| Formula | Space group | measured | Functional | Result |
|---|---|---|---|---|
| CaAg$_2$O$_4$ | #88 | - | r2SCAN | strongest Raman line 472 cm-1; strongest Raman line percent of area 64; strongest Raman line efficiency 5800 ×10⁻⁹ per cm per sr; total Raman efficiency 8900 ×10⁻⁹ per cm per sr; mean electronic permittivity 7.41 |
| tungsten trioxide | #60 | WO3 (P21/c): electronic permittivity 5 (300 K) | r2SCAN | strongest Raman line 799 cm-1; strongest Raman line percent of area 42; strongest Raman line efficiency 4700 ×10⁻⁹ per cm per sr; total Raman efficiency 11000 ×10⁻⁹ per cm per sr; mean electronic permittivity 5.30 |
| rubidium dichromate | #15 | - | r2SCAN | strongest Raman line 980 cm-1; strongest Raman line percent of area 21; strongest Raman line efficiency 140 ×10⁻⁹ per cm per sr; total Raman efficiency 660 ×10⁻⁹ per cm per sr; mean electronic permittivity 2.76 |
| WMoTe$_4$ | #35 | - | r2SCAN+rVV10 and r2SCAN | strongest Raman line 181 cm-1; strongest Raman line percent of area 81; strongest Raman line efficiency 5600 ×10⁻⁹ per cm per sr; total Raman efficiency 6900 ×10⁻⁹ per cm per sr; mean electronic permittivity 14.33 |
| pyrargyrite Ag3SbS3 | R3c | - | r2SCAN+rVV10 and r2SCAN | strongest Raman line 315 cm-1; strongest Raman line percent of area 32; strongest Raman line efficiency 6200 ×10⁻⁹ per cm per sr; total Raman efficiency 19000 ×10⁻⁹ per cm per sr; mean electronic permittivity 8.53 |
| tetragonal YOF | P4/nmm | - | r2SCAN | strongest Raman line 160 cm-1; strongest Raman line percent of area 40; strongest Raman line efficiency 80 ×10⁻⁹ per cm per sr; total Raman efficiency 200 ×10⁻⁹ per cm per sr; mean electronic permittivity 3.21 |
| Na$_4$Ga$_3$Ge$_3$O$_{12}$Cl sodalite | - | - | r2SCAN | strongest Raman line 477 cm-1; strongest Raman line percent of area 58; strongest Raman line efficiency 80 ×10⁻⁹ per cm per sr; total Raman efficiency 140 ×10⁻⁹ per cm per sr; mean electronic permittivity 2.50 |
| Ca$_3$GeSe$_4$ | #25 | - | r2SCAN+rVV10 and r2SCAN | strongest Raman line 62 cm-1; strongest Raman line percent of area 60; strongest Raman line efficiency 69000 ×10⁻⁹ per cm per sr; total Raman efficiency 110000 ×10⁻⁹ per cm per sr; mean electronic permittivity 7.78 |
| LiRuIn$_2$ | #225 | - | r2SCAN | strongest Raman line 146 cm-1 |
| InGa$_7$N$_8$ | #8 | - | r2SCAN | strongest Raman line 514 cm-1; strongest Raman line percent of area 15; strongest Raman line efficiency 47 ×10⁻⁹ per cm per sr; total Raman efficiency 310 ×10⁻⁹ per cm per sr; mean electronic permittivity 5.70 |
| MgZn$_3$Te$_4$ | #121 | - | r2SCAN+rVV10 and r2SCAN | strongest Raman line 75 cm-1; strongest Raman line percent of area 39; strongest Raman line efficiency 63 ×10⁻⁹ per cm per sr; total Raman efficiency 160 ×10⁻⁹ per cm per sr; mean electronic permittivity 6.99 |
| BaTa2O6 | Pbam | - | r2SCAN | strongest Raman line 57 cm-1; strongest Raman line percent of area 20; strongest Raman line efficiency 300 ×10⁻⁹ per cm per sr; total Raman efficiency 1500 ×10⁻⁹ per cm per sr; mean electronic permittivity 4.51 |
| Ba$_2$InO$_3$Br | #129 | - | r2SCAN | strongest Raman line 68 cm-1; strongest Raman line percent of area 47; strongest Raman line efficiency 120 ×10⁻⁹ per cm per sr; total Raman efficiency 260 ×10⁻⁹ per cm per sr; mean electronic permittivity 3.97 |
| chalcopyrite GaAlAs$_2$ | #122 | - | r2SCAN | strongest Raman line 248 cm-1; strongest Raman line percent of area 26; strongest Raman line efficiency 470 ×10⁻⁹ per cm per sr; total Raman efficiency 1800 ×10⁻⁹ per cm per sr; mean electronic permittivity 9.65 |
| YZnPO | R-3m | - | r2SCAN | strongest Raman line 86 cm-1; strongest Raman line percent of area 33; strongest Raman line efficiency 550 ×10⁻⁹ per cm per sr; total Raman efficiency 1700 ×10⁻⁹ per cm per sr; mean electronic permittivity 7.65 |
| HfMo$_2$ | #227 | - | r2SCAN | strongest Raman line 141 cm-1 |
| BiGaO$_3$ | #26 | - | r2SCAN | strongest Raman line 174 cm-1; strongest Raman line percent of area 32; strongest Raman line efficiency 390 ×10⁻⁹ per cm per sr; total Raman efficiency 1200 ×10⁻⁹ per cm per sr; mean electronic permittivity 5.15 |
| sodalite-type tetracalcium trialuminate | - | - | r2SCAN | strongest Raman line 340 cm-1; strongest Raman line percent of area 29; strongest Raman line efficiency 14 ×10⁻⁹ per cm per sr; total Raman efficiency 47 ×10⁻⁹ per cm per sr; mean electronic permittivity 2.60 |
| SrAu$_2$GeS$_4$ | #23 | - | r2SCAN+rVV10 and r2SCAN | strongest Raman line 315 cm-1; strongest Raman line percent of area 32; strongest Raman line efficiency 3000 ×10⁻⁹ per cm per sr; total Raman efficiency 9200 ×10⁻⁹ per cm per sr; mean electronic permittivity 6.31 |
| Ba2ZnTeO6 | Fm-3m | - | r2SCAN | strongest Raman line 697 cm-1; strongest Raman line percent of area 88; strongest Raman line efficiency 1200 ×10⁻⁹ per cm per sr; total Raman efficiency 1400 ×10⁻⁹ per cm per sr; mean electronic permittivity 4.28 |
| Mg2SiO4 | Fd-3m | - | r2SCAN | strongest Raman line 833 cm-1; strongest Raman line percent of area 54; strongest Raman line efficiency 17 ×10⁻⁹ per cm per sr; total Raman efficiency 32 ×10⁻⁹ per cm per sr; mean electronic permittivity 2.90 |
| magnesium tin nitride | #122 | - | r2SCAN | strongest Raman line 559 cm-1; strongest Raman line percent of area 63; strongest Raman line efficiency 730 ×10⁻⁹ per cm per sr; total Raman efficiency 1200 ×10⁻⁹ per cm per sr; mean electronic permittivity 5.65 |
| Ti$_2$Ru$_3$Sb$_2$ | #160 | - | r2SCAN | strongest Raman line 236 cm-1; strongest Raman line percent of area 24; strongest Raman line efficiency 7800 ×10⁻⁹ per cm per sr; total Raman efficiency 32000 ×10⁻⁹ per cm per sr; mean electronic permittivity 24.50 |
| TlSb$_4$F$_{13}$ | #82 | - | r2SCAN | strongest Raman line 536 cm-1; strongest Raman line percent of area 22; strongest Raman line efficiency 93 ×10⁻⁹ per cm per sr; total Raman efficiency 430 ×10⁻⁹ per cm per sr; mean electronic permittivity 2.76 |
| SiAs$_4$Se$_8$ | #216 | - | r2SCAN+rVV10 and r2SCAN | strongest Raman line 88 cm-1; strongest Raman line percent of area 46; strongest Raman line efficiency 86000 ×10⁻⁹ per cm per sr; total Raman efficiency 190000 ×10⁻⁹ per cm per sr; mean electronic permittivity 13.03 |
| strontium metaborate | #60 | - | r2SCAN | strongest Raman line 1484 cm-1; strongest Raman line percent of area 20; strongest Raman line efficiency 16 ×10⁻⁹ per cm per sr; total Raman efficiency 78 ×10⁻⁹ per cm per sr; mean electronic permittivity 2.64 |
| BiVO4 | C2 | - | r2SCAN | strongest Raman line 408 cm-1; strongest Raman line percent of area 28; strongest Raman line efficiency 490 ×10⁻⁹ per cm per sr; total Raman efficiency 1700 ×10⁻⁹ per cm per sr; mean electronic permittivity 4.53 |
| Y$_3$ScO$_6$ | #206 | - | r2SCAN | strongest Raman line 381 cm-1; strongest Raman line percent of area 38; strongest Raman line efficiency 100 ×10⁻⁹ per cm per sr; total Raman efficiency 270 ×10⁻⁹ per cm per sr; mean electronic permittivity 3.89 |
| K$_3$MnCrO$_8$ | #160 | - | r2SCAN | strongest Raman line 936 cm-1; strongest Raman line percent of area 28; strongest Raman line efficiency 970 ×10⁻⁹ per cm per sr; total Raman efficiency 3500 ×10⁻⁹ per cm per sr; mean electronic permittivity 3.05 |
| cesium tribromide | #62 | - | r2SCAN+rVV10 and r2SCAN | strongest Raman line 143 cm-1; strongest Raman line percent of area 23; strongest Raman line efficiency 770 ×10⁻⁹ per cm per sr; total Raman efficiency 3300 ×10⁻⁹ per cm per sr; mean electronic permittivity 3.47 |
| cristobalite-type phosphorus oxynitride | #24 | - | r2SCAN | strongest Raman line 465 cm-1; strongest Raman line percent of area 72; strongest Raman line efficiency 180 ×10⁻⁹ per cm per sr; total Raman efficiency 250 ×10⁻⁹ per cm per sr; mean electronic permittivity 3.04 |
| Al$_2$AsP | #115 | - | r2SCAN | strongest Raman line 405 cm-1; strongest Raman line percent of area 37; strongest Raman line efficiency 190 ×10⁻⁹ per cm per sr; total Raman efficiency 520 ×10⁻⁹ per cm per sr; mean electronic permittivity 7.75 |